* Cd5B3O9F (Cm, no. 8), neutral point defect V_Cd (next to 6 O), simulation box of 36 atoms: DFT (PBEsol) average nearest-neighbor outward relaxation at the defect site 0.237 Å, largest displacement magnitude among host-lattice atoms 0.598 Å
* CaMgBi2 (P4/nmm, no. 129): DFT (r2SCAN) V/N 30.0 A^3/atom
* ordered Cd0.5Zn0.5S (Pmm2, no. 25): revTPSS computed largest energy gap near the Fermi level 1.509 eV, computed electronic gap between occupied and empty levels 1.509 eV
* ScZrZn2 (Fm-3m), (110) surface, 11.6 Å film: HSE12s+SOC (remark: doubtful: it includes the strain energy of another functional's geometry) surface formation energy 1.57 J/m^2
* ZrTiB (Cm, no. 8): rSCAN (remark: doubtful: it includes the strain energy of another functional's geometry) formation energy per atom -0.48 eV per atom
* ScRh2Si (I4/mmm, no. 139), neutral point defect Rh_Si, 32-atom supercell, elemental reference states: hybrid DFT (HSE06) (remark: doubtful: it includes the strain energy of another functional's geometry) defect formation energy 0.92 eV
* LaCuHf2N4 (Cmcm, no. 63), point defect Sr_La, site fraction 1/6: r2SCAN+D3(BJ)-ATM computed largest energy gap near the Fermi level 0.419 eV, computed electronic gap between occupied and empty levels 0.000 eV
* CaSn2Te3 (Immm), (001) surface, 13.4 Å film: DFT (LDA) IP 4.95 eV